Simulation summary

With LDA, we obtain for a 2D slab of BiSbI2Br4 (remark: doubtful: it includes the strain energy of another functional's geometry) a mixing energy relative to isostructural BiSbI6 and BiSbBr6 sheets of 2.306 meV/atom.